ScPd$_{2}$Sb [I4/mmm] by r²SCAN+SOC → density of states within about 0.2 eV of the Fermi level 0.197 states/eV per atom, mean Fermi velocity 3.440 10⁵ m/s
Hf$_{2}$Ti$_{2}$O [P4/mmm] by HSE06 hybrid DFT → volume 16 Å³/atom